Computed values

At the PBE+D3(BJ) level, an isolated sheet of PtSSe₃V (Pm) (number of layers: 2) shows a magnetic moment of 0.16 μB per atom. According to GGA-PBEsol, neutral H in an interstitial position in ordered In₀.₅Ga₀.₅As (P1) (pure-element reservoirs, 24-atom supercell) (remark: doubtful: it includes the strain energy of another functional's geometry) has a ΔEf of 1.23 eV. According to r²SCAN, the (100) face of O₄RuW (P4̄2₁m) (4.8 Å thick) has an ionization energy of 5.24 eV. According to vdW-DF-cx, an isolated sheet of BiC₂V (P3m1) (1-layer-thick film) (remark: doubtful) has a WF of 4.47 eV. At the GGA-PBEsol level, Hf substituting for W in hexagonal WC (P-6m2) (1 in 18) shows an average DOS within approximately ±0.4 eV of the Fermi level of 0.239 states/eV per atom. At the GGA-PBEsol level, zinc-blende GaBi (F-43m) shows an average DOS within approximately ±0.4 eV of the Fermi level of 0.108 states/eV per atom. At the HSE06@PBE level, the (100) surface of SnSiO4 (P-421m) (8.9 Å film) shows an electron affinity χ of 5.18 eV. According to MACE-MPA-0+D3(BJ) (machine-learned potential), Sc2AlGaO6 (R3) has a V/N of 10.3 Å³/atom. According to GGA-PBEsol, a neutral Nb-site vacancy (next to 4 As and 2 P) in AsNbPTa (Cm) (36-atom simulation cell) has an average outward relaxation of the first-neighbor shell around the defect of -0.068 Å and a maximum host-atom displacement Δr_max of 0.142 Å. According to PW91, substitutional Pb on the Bi site in a sheet of Bi₂GeTe₄ (in-plane biaxial strain ε = +1%, substitution fraction 1/8) (remark: doubtful: the k-mesh, or the interpolation on it, may be too coarse) has a WF of 5.28 eV. According to GGA-PBEsol, the (001) surface of moganite (SiO2) (C2/c) (10.3 Å film) has an ionization energy of 6.73 eV. As measured, SiO2 (amorphous) has an ionisation energy of 9.4 eV. According to r2SCAN+D3(BJ), substitutional Sb on the Se site (next to 3 Nb) in NbS₂Se₂W (P3m1) (1 of 8 replaced) has an average DOS within approximately ±0.4 eV of the Fermi level of 0.306 states/eV per atom. According to GGA-PBE, substitutional Si on the P site (next to 2 Cd and 2 Ta) in Cd₂GaP₄Ta (Pmm2) (1 of 16 replaced) has a total spin magnetic moment of the cell of 0.989 μB and a maximum site-projected spin moment of 0.301 μB. According to GGA-PBE, the (010) surface of BiSbSe3 (Cc) (14.9 Å film) has an electron affinity χ of 3.88 eV. At the PBE0@PBE level, a neutral Si-on-Ge antisite defect in GeN₄Si₂ (Imma) (28-atom simulation cell) shows a calculated largest energy gap near the Fermi level of 4.105 eV and a calculated HOMO-LUMO gap of 4.105 eV. At the SevenNet-0 (machine-learned potential) level, the (0001) face of hexagonal close-packed nickel (6.1 Å thick) shows a surface formation energy of 1.68 J/m2. In the lab, Ni (Fm-3m) shows a mean surface energy of 1.86 J/m² (in ultra high vacuum or helium).